{"compound": "Ba2Au3Ga intermetallic", "space_group": "Pmm2", "method": "r2SCAN", "states at the Fermi level per eV per atom of its element (Ba 5d)": 0.56, "states at the Fermi level per eV per atom of its element (Au 5d)": 0.065, "states at the Fermi level per eV per atom of its element (Ga 4s)": 0.058, "states at the Fermi level per eV per atom of its element (Ga 4p)": 1.10}
{"compound": "La2Zn3Sn intermetallic", "space_group": "Fmmm", "method": "r2SCAN", "states at the Fermi level per eV per atom of its element (La 5d)": 1.07, "states at the Fermi level per eV per atom of its element (La 4f)": 0.083, "states at the Fermi level per eV per atom of its element (Zn 3d)": 0.009, "states at the Fermi level per eV per atom of its element (Sn 5s)": 0.010, "states at the Fermi level per eV per atom of its element (Sn 5p)": 0.11}
{"compound": "Zr2TiIr9 intermetallic", "space_group": "P4/mmm", "method": "r2SCAN", "states at the Fermi level per eV per atom of its element (Zr 4d)": 0.29, "states at the Fermi level per eV per atom of its element (Ti 3d)": 0.43, "states at the Fermi level per eV per atom of its element (Ir 5d)": 0.65}
{"compound": "Ba5Cu2In intermetallic", "space_group": "I4/mcm", "method": "r2SCAN", "states at the Fermi level per eV per atom of its element (Ba 5d)": 0.89, "states at the Fermi level per eV per atom of its element (Cu 3d)": 0.052, "states at the Fermi level per eV per atom of its element (In 5s)": 0.027, "states at the Fermi level per eV per atom of its element (In 5p)": 1.10}